Computed values

| Compound | Symmetry | Case | Theory | Remark | Result |
|---|---|---|---|---|---|
| TiHfCN | R3m | neutral N vacancy, 28-atom cell | DFT-PBEsol | - | density of states N(E) averaged over approximately E<sub>F</sub> ± 0.4 eV 0.276 states/eV per atom |
| LaAl2Ge2 | P-3m1 | - | DFT-PBEsol | - | density of states N(E) averaged over approximately E<sub>F</sub> ± 0.4 eV 0.357 states/eV per atom |
| ordered Hf<sub>0.5</sub>Ti<sub>0.5</sub>ZrNbN<sub>3</sub> | #38 | - | DFT-PBEsol | - | density of states N(E) averaged over approximately E<sub>F</sub> ± 0.4 eV 0.413 states/eV per atom |
| C15 HfW<sub>2</sub> | - | substitutional Re on the W site, substitution level 1/16 | LAK | - | density of states N(E) averaged over approximately E<sub>F</sub> ± 0.4 eV 0.379 states/eV per atom |
| CoNiCu<sub>4</sub> | #166 | neutral Ni on the Co site, 24-atom supercell | DFT-PBEsol | - | density of states N(E) averaged over approximately E<sub>F</sub> ± 0.4 eV 0.957 states/eV per atom; spin polarization around the Fermi energy -37.18 %; net spin magnetic moment per cell 4.236 μ_B; largest single-site spin moment (m<sub>max</sub>) 1.410 μ_B |
| ordered Hf<sub>0.5</sub>Ti<sub>0.5</sub>V<sub>2</sub>H<sub>4</sub> | #82 | - | DFT (LDA) | - | density of states N(E) averaged over approximately E<sub>F</sub> ± 0.4 eV 0.523 states/eV per atom |
| MoReS<sub>3</sub>Se | #156 | - | r2SCAN+D3(BJ)-ATM+SOC | doubtful: the cell's symmetry or starting geometry may have kept it from a lower structure | density of states N(E) averaged over approximately E<sub>F</sub> ± 0.4 eV 0.361 states/eV per atom |
| HfZr3C4 | Pm-3m | neutral Zr-on-Hf antisite, 32-atom cell | PW91 | - | density of states N(E) averaged over approximately E<sub>F</sub> ± 0.4 eV 0.154 states/eV per atom |